First-principles data

We ran r2SCAN+U on BaNiTeO6 (P312) and found that its crystal density is 5.40 g cm⁻³ and its decomposition energy (negative if stable) is 5 meV/atom. When CsYbP (P4/nmm, no. 129) is calculated with HSE06 hybrid DFT, the theoretical E_gap is 1.28 eV. We ran PBEsol on configuration 872783 of 1 Si and 4 H added to Si(001) and found that its energy relative to the starting structure is -1.03 eV. When LiReO2F4 (P-421m, no. 113) is calculated with r2SCAN+rVV10, the net spin moment is 0.00 μB/atom.